the reaction Rh(EtCp)(chd)* + H* → Rh(chd)* + EtCpH* on Rh(211) precovered with 11.2 H per nm² (1.78 nm² cell, EtCpH: 1-ethylcyclopentadiene, chd: 1,3-cyclohexadiene) was studied in rev-vdW-DF2 (remark: an earlier saddle may be higher), where its Rh-C distance in the transition state (breaking bond) equals 2.88 Å, its C-H distance in the transition state (forming bond) equals 1.44 Å, its magnitude of the transition state's imaginary frequency (rigid slab) equals 862 cm-1, its net Bader charge on the adsorbate in the transition state equals 0.11 e and its zero-point correction to the forward barrier equals -0.05 eV.